Crystal, Space group, Case, Method, Remark, Result
HCN* → CH* + N* on Ru(0001) precovered with 5.9 N/nm², -, supercell area of 1.02 nm², r²SCAN+rVV10//rev-vdW-DF2, not checked against measurements, reaction energy with each species adsorbed separately -0.33 eV
amorphous SiO2 with 4.1 OH per nm², -, "reaction O-H* + Hf(NMe2)4 → O-Hf(NMe2)3* + HNMe2 (Hf(NMe2)4 = tetrakis(dimethylamido)hafnium) at a full inhibitor layer of methanesulfonic acid (bound by MeSO3H + OH* → CH3SO3* + H2O; 3.4 per nm²), 1.45 nm² cell, gas at 10 Pa", transition-state theory on ωB97M-V//r²SCAN+rVV10, "not checked against measurements; from a constrained structure, not a true saddle; one patch of a glass that a learned potential made; the slab has a lower form; with estimated vibrations", "log10 of the net turnover frequency in s⁻¹ at 150 °C, neglecting competing reactions -12.6; log10 of the net turnover frequency in s⁻¹ at 250 °C, neglecting competing reactions -11.2; log10 of the net turnover frequency in s⁻¹ at 350 °C, neglecting competing reactions -10.3"
gas-phase dissociative electron attachment e⁻ + MeNO2 → NO2⁻ + CH3, -, parent molecule: nitromethane, CCSD(T)//ωB97X-D3(BJ), not checked against measurements, thermochemical onset at 0 K 0.28 eV
non-crystalline Al₂O₃ with 7.2 surface OH groups per square nanometer, -, "reaction O-H* + SiH3(nBu) → O-SiH2(nBu)* + H2 (SiH3(nBu) = butylsilane), surface cell area 1.11 nm²", ωB97M-V//r²SCAN+rVV10, r2SCAN+rVV10 missed its lab check on barriers; a higher saddle may lie on the way; includes a surface proton's move; one patch of a glass that a learned potential made; the slab has a lower form, Ea from the adsorbed state 1.11 eV
a-InGaZnO (In:Ga:Zn = 3:1:1), -, "O atom (bonded to 2 In, 1 Ga and 1 Zn; 3.42 Å from the defect) at an O vacancy holding one H (charge +1; as H on metal; the missing O was bonded to 1 In and 3 Zn; nearest metals Zn at 2.0 Å, Zn at 2.1 Å, Zn at 2.4 Å, In at 2.5 Å and In at 3.0 Å)", LAK on r²SCAN geometries, such values missed their lab check; a learned potential made the glass, NQCC C_Q for ¹⁷O 2.28 MHz
a single Ru adatom on W(110) with Ru in a quarter of its top layer, -, -, transition-state theory on PBEsol with r²SCAN+rVV10's prefactor, not checked against measurements; the added element's arrangement is assumed, "surface-diffusion hop rate per path, lowest-barrier direction, 25 °C 4.1e-05 s⁻¹; surface-diffusion hop rate per path, lowest-barrier direction, 100 °C 0.087 s⁻¹; surface-diffusion hop rate per path, lowest-barrier direction, 250 °C 550 s⁻¹; surface-diffusion hop rate per path, lowest-barrier direction, 400 °C 70000 s⁻¹"
polar orthorhombic (Pca21) Hf0.5Zr0.5O2 with Ga on 3.12% of the cation sites and F on 1.56% of the anion sites, -, "stress-free, one quasi-random Zr16Hf15GaO63F cell, uniform polarization reversal with the polar and spacer layers swapping roles", DFT (r2SCAN), the same calculation in r2SCAN+rVV10 missed its lab check; another path to the same state is lower; real films switch at far lower fields, "intrinsic coercive field for forward switching, from the steepest slope of the energy path 12.7 MV/cm; Ec,int from the path's maximum slope, backward direction 11.4 MV/cm"
cyclo[CCCHCHCH]* on Al/Ir-terminated IrAl(110), -, -, rev-vdW-DF2, -, q_Bader(ads) -1.35 e; adsorption-induced work function shift Δφ for a surface area of 1.02 nm² per adsorbate -0.25 eV; highest harmonic vibrational frequency of the adsorbate 3134 1/cm
am-InGaZnO₄, -, "Ga atom (bonded to 4 O at 1.83 to 1.87 Å), quenched structure 1, no defects", r²SCAN with semicore states, such values missed their lab check; a learned potential made the glass, C_Q(⁷¹Ga) -8.0 MHz
clean Rh(111), -, "Al atom (in CH3AlCl; bonded to C and Cl, and to 3 Rh of the surface) of reacted AlMe2Cl (split into CH3AlCl (on Rh) and CH3 (on Rh)), coverage = 1.01/nm2", RPBE ΔSCF on r²SCAN+rVV10 geometries, "its lab check passed, but had no case like this; its calibration, in a metal, may not carry over; other products may be lower", BE(Al 2p3/2) relative to the Fermi edge with single-line experimental calibration 72.65 eV
ZrO2, Pca21, Ga on Zr's site, DD-RSH-CAM, this method missed its lab check, (+1/-1) charge transition level above the VBM 1.96 eV; (+1/-1) charge transition level below the CBM 4.51 eV
acetic acid adsorbed on a free sheet of graphene, -, "coverage 0.77 per nm², intact", r²SCAN+rVV10, -, "adsorption energy, negative when adsorption is favourable -0.33 eV"
gaseous NbCl, -, -, ωB97M(2)//PBE0-D3(BJ), -, energy of the broken-symmetry triplet relative to the quintet 62.5 kJ/mol
Ge(110) with a monolayer of H (one on each outermost Ge atom), -, "etch step (*Ge)(*GeH)2GeF + HF(g) + HF(g) → (*Ge)(*GeH)GeF2 + *GeH2 + HF(g) (HF breaking the Ge-Ge chain bond, with a second HF as the proton's relay), cell area 1.36 nm²", RPBE//r²SCAN+rVV10, not checked against measurements, ΔE_ads of the co-adsorbed reactant pair (negative if favorable) -0.45 eV; ΣE(isolated products) − ΣE(isolated reactants) 1.03 eV; E(adsorbed products) − E(separated reactants) 0.83 eV; desorption energy E_des of the volatile product 0.20 eV
"pyridine adsorbed on Mo(110), with half a layer of O in threefold hollows (2×1)", -, "undissociated, 0.89 molecules/nm²", rev-vdW-DF2, not checked against measurements, "adsorption energy, negative when adsorption is favourable -1.15 eV"
"(Y, Al) co-substituted perovskite CaTiO₃ (6 Y on Ca sites and 6 Al on Ti sites per 8 formula units)", -, "single SQS, relaxed to zero stress", HSE06 on r²SCAN+rVV10 geometries, not checked against measurements; the perovskite cell's tilts and polarity may come from its cation order, energy with respect to 0.25 CaTiO₃ + 0.75 YAlO₃ in their perovskite phases 60.2 meV per formula unit